Crystal, Symmetry, Theory, Result
TmAlB4, Pbam, DFT-r2SCAN, interband imaginary permittivity ε″ at 0.5 eV 80; interband imaginary permittivity ε″ at 0.75 eV 44; interband imaginary permittivity ε″ at 1 eV 25; interband imaginary permittivity ε″ at 1.25 eV 17; interband imaginary permittivity ε″ at 1.5 eV 14; interband imaginary permittivity ε″ at 2 eV 9.5
Y3Mg3PtCuAg, No. 174, DFT-r2SCAN, interband imaginary permittivity ε″ at 0.5 eV 89; interband imaginary permittivity ε″ at 0.75 eV 58; interband imaginary permittivity ε″ at 1 eV 29; interband imaginary permittivity ε″ at 1.25 eV 23; interband imaginary permittivity ε″ at 1.5 eV 23; interband imaginary permittivity ε″ at 2 eV 15
Li2Sb, P-62c, DFT-r2SCAN, interband imaginary permittivity ε″ at 0.5 eV 4.9; interband imaginary permittivity ε″ at 0.75 eV 15; interband imaginary permittivity ε″ at 1 eV 7.4; interband imaginary permittivity ε″ at 1.25 eV 14; interband imaginary permittivity ε″ at 1.5 eV 16; interband imaginary permittivity ε″ at 2 eV 5.1
ScFePd6, No. 225, DFT-r2SCAN, interband imaginary permittivity ε″ at 0.5 eV 32; interband imaginary permittivity ε″ at 0.75 eV 37; interband imaginary permittivity ε″ at 1 eV 37; interband imaginary permittivity ε″ at 1.25 eV 35; interband imaginary permittivity ε″ at 1.5 eV 27; interband imaginary permittivity ε″ at 2 eV 28
Y5Ni2Sb, I4/mcm, DFT-r2SCAN, interband imaginary permittivity ε″ at 3 eV 9.6; interband imaginary permittivity ε″ at 5 eV 6.9
Sc2RuZnC, No. 123, DFT-r2SCAN, interband imaginary permittivity ε″ at 3 eV 12; interband imaginary permittivity ε″ at 5 eV 8.4
YPtSn2, No. 63, DFT-r2SCAN, interband imaginary permittivity ε″ at 3 eV 15; interband imaginary permittivity ε″ at 5 eV 7.6
La2Pd4ZnSn3, No. 115, DFT-r2SCAN, interband imaginary permittivity ε″ at 3 eV 8.2; interband imaginary permittivity ε″ at 5 eV 6.2
Ba3Pd3Zn, No. 63, DFT-r2SCAN, interband imaginary permittivity ε″ at 3 eV 8.7; interband imaginary permittivity ε″ at 5 eV 3.9
RbKHg2As2, No. 164, r²SCAN+rVV10, interband imaginary permittivity ε″ at 3 eV 13; interband imaginary permittivity ε″ at 5 eV 3.9
Hf6SiBi2, No. 189, DFT-r2SCAN, interband imaginary permittivity ε″ at 3 eV 8.9; interband imaginary permittivity ε″ at 5 eV 8.9
Sr3Ta2O2N4, I4/mmm, DFT-r2SCAN, interband imaginary permittivity ε″ at 0.5 eV 0.12; interband imaginary permittivity ε″ at 0.75 eV 0.09; interband imaginary permittivity ε″ at 1 eV 0.09; interband imaginary permittivity ε″ at 1.25 eV 0.70; interband imaginary permittivity ε″ at 1.5 eV 3.6; interband imaginary permittivity ε″ at 2 eV 2.5
Ag3Au3Zn10, P-62m, DFT-r2SCAN, interband imaginary permittivity ε″ at 3 eV 8.5; interband imaginary permittivity ε″ at 5 eV 3.0
Li2NiPdCd2In2, P-4m2, DFT-r2SCAN, interband imaginary permittivity ε″ at 0.5 eV 44; interband imaginary permittivity ε″ at 0.75 eV 23; interband imaginary permittivity ε″ at 1 eV 8.4; interband imaginary permittivity ε″ at 1.25 eV 5.8; interband imaginary permittivity ε″ at 1.5 eV 7.1; interband imaginary permittivity ε″ at 2 eV 12
LaYIn2, No. 123, DFT-r2SCAN, interband imaginary permittivity ε″ at 3 eV 9.9; interband imaginary permittivity ε″ at 5 eV 5.6
Mg2ZrIn4, No. 139, DFT-r2SCAN, interband imaginary permittivity ε″ at 0.5 eV 16; interband imaginary permittivity ε″ at 0.75 eV 13; interband imaginary permittivity ε″ at 1 eV 21; interband imaginary permittivity ε″ at 1.25 eV 29; interband imaginary permittivity ε″ at 1.5 eV 31; interband imaginary permittivity ε″ at 2 eV 31
CaMg4In2, No. 136, DFT-r2SCAN, interband imaginary permittivity ε″ at 0.5 eV 93; interband imaginary permittivity ε″ at 0.75 eV 73; interband imaginary permittivity ε″ at 1 eV 50; interband imaginary permittivity ε″ at 1.25 eV 48; interband imaginary permittivity ε″ at 1.5 eV 37; interband imaginary permittivity ε″ at 2 eV 22
CaMg4Rh, No. 51, DFT-r2SCAN, interband imaginary permittivity ε″ at 3 eV 6.9; interband imaginary permittivity ε″ at 5 eV 3.1
LaRh2GeN, No. 63, DFT-r2SCAN, interband imaginary permittivity ε″ at 3 eV 9.2; interband imaginary permittivity ε″ at 5 eV 6.9
Ba2Pd3PtSb4, No. 115, DFT-r2SCAN, interband imaginary permittivity ε″ at 0.5 eV 56; interband imaginary permittivity ε″ at 0.75 eV 38; interband imaginary permittivity ε″ at 1 eV 28; interband imaginary permittivity ε″ at 1.25 eV 19; interband imaginary permittivity ε″ at 1.5 eV 11; interband imaginary permittivity ε″ at 2 eV 8.6
LaAg2SnSe4, No. 10, r²SCAN+rVV10, interband imaginary permittivity ε″ at 0.5 eV 3.8; interband imaginary permittivity ε″ at 0.75 eV 4.3; interband imaginary permittivity ε″ at 1 eV 2.9; interband imaginary permittivity ε″ at 1.25 eV 3.2; interband imaginary permittivity ε″ at 1.5 eV 5.9; interband imaginary permittivity ε″ at 2 eV 6.1
Ca2Cu4AlGe3, P-4m2, DFT-r2SCAN, interband imaginary permittivity ε″ at 3 eV 9.5; interband imaginary permittivity ε″ at 5 eV 7.1
Ba2CuAl4Si3, No. 115, DFT-r2SCAN, interband imaginary permittivity ε″ at 0.5 eV 64; interband imaginary permittivity ε″ at 0.75 eV 33; interband imaginary permittivity ε″ at 1 eV 30; interband imaginary permittivity ε″ at 1.25 eV 26; interband imaginary permittivity ε″ at 1.5 eV 24; interband imaginary permittivity ε″ at 2 eV 20
MgHf4S8, C2/m, DFT-r2SCAN, interband imaginary permittivity ε″ at 0.5 eV 2.1; interband imaginary permittivity ε″ at 0.75 eV 0.62; interband imaginary permittivity ε″ at 1 eV 0.48; interband imaginary permittivity ε″ at 1.25 eV 0.24; interband imaginary permittivity ε″ at 1.5 eV 0.09; interband imaginary permittivity ε″ at 2 eV 0.16
MgCu2Zn3, No. 194, DFT-r2SCAN, interband imaginary permittivity ε″ at 0.5 eV 27; interband imaginary permittivity ε″ at 0.75 eV 29; interband imaginary permittivity ε″ at 1 eV 49; interband imaginary permittivity ε″ at 1.25 eV 47; interband imaginary permittivity ε″ at 1.5 eV 29; interband imaginary permittivity ε″ at 2 eV 18
MgNb2Rh2, No. 127, DFT-r2SCAN, interband imaginary permittivity ε″ at 3 eV 18; interband imaginary permittivity ε″ at 5 eV 13
La4ScMg3, No. 123, DFT-r2SCAN, interband imaginary permittivity ε″ at 3 eV 11; interband imaginary permittivity ε″ at 5 eV 3.7
Cu3HfSe4, No. 215, DFT-r2SCAN, interband imaginary permittivity ε″ at 3 eV 0.76; interband imaginary permittivity ε″ at 5 eV 5.6
Ca2Pt7GaP3, I-4m2, DFT-r2SCAN, interband imaginary permittivity ε″ at 0.5 eV 35; interband imaginary permittivity ε″ at 0.75 eV 28; interband imaginary permittivity ε″ at 1 eV 33; interband imaginary permittivity ε″ at 1.25 eV 29; interband imaginary permittivity ε″ at 1.5 eV 34; interband imaginary permittivity ε″ at 2 eV 23
YMg4Zn, No. 51, DFT-r2SCAN, interband imaginary permittivity ε″ at 0.5 eV 46; interband imaginary permittivity ε″ at 0.75 eV 48; interband imaginary permittivity ε″ at 1 eV 54; interband imaginary permittivity ε″ at 1.25 eV 54; interband imaginary permittivity ε″ at 1.5 eV 39; interband imaginary permittivity ε″ at 2 eV 22
Ba2NiZn3Ge4, No. 115, DFT-r2SCAN, interband imaginary permittivity ε″ at 0.5 eV 81; interband imaginary permittivity ε″ at 0.75 eV 51; interband imaginary permittivity ε″ at 1 eV 27; interband imaginary permittivity ε″ at 1.25 eV 17; interband imaginary permittivity ε″ at 1.5 eV 12; interband imaginary permittivity ε″ at 2 eV 14
ScZnGa6, No. 65, DFT-r2SCAN, interband imaginary permittivity ε″ at 0.5 eV 182; interband imaginary permittivity ε″ at 0.75 eV 113; interband imaginary permittivity ε″ at 1 eV 69; interband imaginary permittivity ε″ at 1.25 eV 55; interband imaginary permittivity ε″ at 1.5 eV 48; interband imaginary permittivity ε″ at 2 eV 32